Calculations on BiCdO$_{2}$Cl [P2$_{1}$/m] with an optimally tuned hybrid (PBE-based) yield a tuned share of exact exchange at short range of 20.9 % and a spread of the Wannier function that it's tuned on of 1.56 Å².
Calculations on SrP [P-62m] with an optimally tuned hybrid (PBE-based) yield a tuned share of exact exchange at short range of 28.4 % and a spread of the Wannier function that it's tuned on of 5.66 Å².
With an optimally tuned hybrid (PBE-based), we obtain for BeGeP$_{2}$ [I$\bar{4}$2d] a tuned share of exact exchange at short range of 21.6 % and a spread of the Wannier function that it's tuned on of 1.70 Å².
With an optimally tuned hybrid (PBE-based), we obtain for ZnGa$_{4}$As$_{4}$S [R3m] a tuned share of exact exchange at short range of 29.9 % and a spread of the Wannier function that it's tuned on of 3.27 Å².
With an optimally tuned hybrid (PBE-based), we obtain for InGeTe3 [P-31m] a tuned share of exact exchange at short range of 22.3 % and a spread of the Wannier function that it's tuned on of 7.00 Å².
With an optimally tuned hybrid (PBE-based), we obtain for YInSe$_{2}$ [R$\bar{3}$m] a tuned share of exact exchange at short range of 29.6 % and a spread of the Wannier function that it's tuned on of 2.86 Å².
Calculations on KZnAs [P63/mmc] with an optimally tuned hybrid (PBE-based) yield a tuned share of exact exchange at short range of 29.5 % and a spread of the Wannier function that it's tuned on of 3.72 Å².
Calculations on rocksalt strontium monoxide with an optimally tuned hybrid (PBE-based) yield a tuned share of exact exchange at short range of 26.5 % and a spread of the Wannier function that it's tuned on of 1.36 Å².
Calculations on orthorhombic zinc silicon nitride [Pna2$_{1}$] with an optimally tuned hybrid (PBE-based) yield a tuned share of exact exchange at short range of 25.9 % and a spread of the Wannier function that it's tuned on of 1.35 Å².
Calculations on chalcopyrite copper gallium ditelluride [I$\bar{4}$2d] with an optimally tuned hybrid (PBE-based) yield a tuned share of exact exchange at short range of 27.8 % and a spread of the Wannier function that it's tuned on of 7.45 Å².
Calculations on AgZn$_{3}$GaS$_{5}$ [P1] with an optimally tuned hybrid (PBE-based) yield a tuned share of exact exchange at short range of 31.4 % and a spread of the Wannier function that it's tuned on of 2.08 Å².
With an optimally tuned hybrid (PBE-based), we obtain for Mg$_{2}$CdSe$_{3}$ [Cc] a tuned share of exact exchange at short range of 38.6 % and a spread of the Wannier function that it's tuned on of 2.63 Å².
With an optimally tuned hybrid (PBE-based), we obtain for SrSnGeO$_{5}$ [C2/c] a tuned share of exact exchange at short range of 26.9 % and a spread of the Wannier function that it's tuned on of 0.95 Å².
With an optimally tuned hybrid (PBE-based), we obtain for AgMgGaSe3 [I-42d] a tuned share of exact exchange at short range of 32.1 % and a spread of the Wannier function that it's tuned on of 2.41 Å².
Calculations on BaTi(PO4)2 [C2/m] with an optimally tuned hybrid (PBE-based) yield a tuned share of exact exchange at short range of 34.6 % and a spread of the Wannier function that it's tuned on of 1.11 Å².
Calculations on CdInSbTe [R3m] with an optimally tuned hybrid (PBE-based) yield a tuned share of exact exchange at short range of 25.3 % and a spread of the Wannier function that it's tuned on of 4.66 Å².
Calculations on hexagonal lanthanum oxysulphide with an optimally tuned hybrid (PBE-based) yield a tuned share of exact exchange at short range of 31.4 % and a spread of the Wannier function that it's tuned on of 2.39 Å².
With an optimally tuned hybrid (PBE-based), we obtain for La2SeS2 [P-3m1] a tuned share of exact exchange at short range of 33.7 % and a spread of the Wannier function that it's tuned on of 2.82 Å².
With an optimally tuned hybrid (PBE-based), we obtain for NaGe$_{2}$N$_{3}$ [Cmc2$_{1}$] a tuned share of exact exchange at short range of 23.8 % and a spread of the Wannier function that it's tuned on of 1.46 Å².
Calculations on Ba$_{3}$Lu$_{4}$O$_{9}$ [R3] with an optimally tuned hybrid (PBE-based) yield a tuned share of exact exchange at short range of 25.8 % and a spread of the Wannier function that it's tuned on of 1.66 Å².
With an optimally tuned hybrid (PBE-based), we obtain for ordered MgTe$_{0.8}$S$_{0.2}$ [I$\bar{4}$m2] a tuned share of exact exchange at short range of 45.0 % and a spread of the Wannier function that it's tuned on of 2.76 Å².
Calculations on HfSnO$_{4}$ [Cmmm] with an optimally tuned hybrid (PBE-based) yield a tuned share of exact exchange at short range of 26.0 % and a spread of the Wannier function that it's tuned on of 0.93 Å².
With an optimally tuned hybrid (PBE-based), we obtain for Ba$_{6}$ZrO$_{8}$ [Fm$\bar{3}$m] a tuned share of exact exchange at short range of 24.7 % and a spread of the Wannier function that it's tuned on of 1.81 Å².
Calculations on In3GaP4 [P-43m] with an optimally tuned hybrid (PBE-based) yield a tuned share of exact exchange at short range of 21.8 % and a spread of the Wannier function that it's tuned on of 3.61 Å².
Calculations on KIn$_{5}$S$_{8}$ [Cm] with an optimally tuned hybrid (PBE-based) yield a tuned share of exact exchange at short range of 24.8 % and a spread of the Wannier function that it's tuned on of 2.49 Å².
Calculations on BaLa$_{2}$PdO$_{5}$ [P4/mbm] with an optimally tuned hybrid (PBE-based) yield a tuned share of exact exchange at short range of 22.5 % and a spread of the Wannier function that it's tuned on of 1.58 Å².
With an optimally tuned hybrid (PBE-based), we obtain for KNbO(P$_{2}$O$_{7}$) [P2$_{1}$/c] a tuned share of exact exchange at short range of 39.4 % and a spread of the Wannier function that it's tuned on of 0.90 Å².
Calculations on K2BaSnTe4 [I-42m] with an optimally tuned hybrid (PBE-based) yield a tuned share of exact exchange at short range of 35.3 % and a spread of the Wannier function that it's tuned on of 3.00 Å².
With an optimally tuned hybrid (PBE-based), we obtain for Ba(SH)I [P63mc] a tuned share of exact exchange at short range of 40.3 % and a spread of the Wannier function that it's tuned on of 2.27 Å².
Calculations on Ga$_{3}$SiCN$_{3}$ [Pm] with an optimally tuned hybrid (PBE-based) yield a tuned share of exact exchange at short range of 25.1 % and a spread of the Wannier function that it's tuned on of 2.24 Å².
With an optimally tuned hybrid (PBE-based), we obtain for Ag$_{2}$WSe$_{4}$ [I$\bar{4}$2m] a tuned share of exact exchange at short range of 23.2 % and a spread of the Wannier function that it's tuned on of 2.82 Å².
With an optimally tuned hybrid (PBE-based), we obtain for MgSbF$_{5}$ [C2/c] a tuned share of exact exchange at short range of 46.7 % and a spread of the Wannier function that it's tuned on of 0.57 Å².